Simulation summary

PET-OMAD-S (machine-learned potential) predicts that a neutral palladium antisite on the silver site (next to 3 Ag, 8 Au and 1 Pd) in Ag₄Au₇Pd (P1̄, no. 2) (24-atom host supercell, chemical potentials taken from the elemental phases) has a formation energy E_f of -0.1 eV.
MS-PBEl gives Pb substituting for In (10-fold site) in BaLa3In2 (Pmc21) (1 in 8) (remark: doubtful: it includes the strain energy of another functional's geometry) a substitutional energy of -0.4 eV.
DFT (PBEsol) gives AgAuSb (110) (F4̄3m, no. 216) (thickness t = 9.1 Å) a computed band-gap energy of 0.0 eV.
HISS+SOC predicts that a two-dimensional (2D) nanosheet of ClSbTe (P3m1, no. 156) (1-layer-thick film) has a computed minimum direct band gap of 2.354 eV and a hole conductivity effective mass (directional harmonic mean) of 1.012 m0.
optB88-vdW gives PtSrZn (112̄0) (P6̄m2, no. 187) (thickness t = 10.8 Å) a DOS within ~0.2 eV of E_F of 0.398 states/eV per atom.
PET-MAD-S 1.6 (machine-learned potential) gives the (100) surface of ScPdAuAg (I-4m2) (8.0 Å film) a γ_surf of 1.4 J/m^2.
hybrid DFT (HSE06) predicts that a nitrogen-for-carbon substitution in CY₅ (R3̄m, no. 166) (1 in every 4 substituted) has a substitutional energy of -2.4 eV.
optB88-vdW predicts that Ge₂Nb₃ (100) (P4/mbm, no. 127) (thickness t = 6.8 Å) has a DOS within ~0.2 eV of E_F of 1.050 states/eV per atom.